crystal; system; functional; remark; harmonic wavenumber of the band's lowest mode [cm-1]; harmonic wavenumber of the band's highest mode [cm-1]
bare hexagonal La2O3(0001); "band of the rock of CH3 bonded to Si (the higher in wavenumber of 2 such; 2 modes per cell) at the reacting site after the step SiMe3(NMe2) → SiMe3* + NMe2*, 1.2 nm² cell"; r²SCAN+rVV10; "such values missed their lab check in r2SCAN+rVV10; the product may have lower forms"; 847; 852